According to DD-r2SCANH with spin-orbit coupling, vacancy-ordered double perovskite Rb2TiBr6 has an energy by which the lowest direct gap exceeds the band gap with the DD-r2SCANH functional of 0.03 eV.